DFT results

* Ta3W3N4 (P4mm), +0.75% uniaxial strain along [001]: PBEsol computed band gap 0.00 eV
* GeS (P63mc): PBE0 computed band gap 2.18 eV [measured: GeS (phase not stated): band gap = 1.65 eV (indirect, bulk)]
* InGa2Al2As5 (I-4m2), +3% biaxial strain in the (001) plane: PBE computed band gap 0.37 eV
* Al3PAs2 (P3m1): PBEsol computed band gap 1.31 eV
* ZrBr3 (P63/mcm), +2.4% biaxial strain in the (11-20) plane: LDA computed band gap 0.00 eV
* MgScS2I (I-4m2), +1.5% biaxial strain in the (001) plane: PBE0 computed band gap 3.79 eV
* ordered Ge0.375Si0.625 (Cm), +3% uniaxial strain along [100], other dimensions held: LDA computed band gap 0.26 eV
* ordered Hf0.5Ti0.5S2 (P-3m1), -1% biaxial strain in the (0001) plane: GW (G0W0@PBE) computed band gap 1.15 eV
* InAl2Sb3 (I-4m2): GLLB-SC computed band gap 1.74 eV
* WMoSTe3 (Pmc21): HSE06@PBE (remark: doubtful: the step to a band edge, which was taken from another method's bands, may not hold here) computed band gap 1.01 eV
* TiZr2N3 (P-3m1): TPSS computed band gap 0.00 eV
* ordered Ge0.75Si0.25 (P3m1): HSE06 computed band gap 0.75 eV